Hf4TiN5 (I4/m) | DFT (r2SCAN) | cell volume per atom 11.3 Å³/atom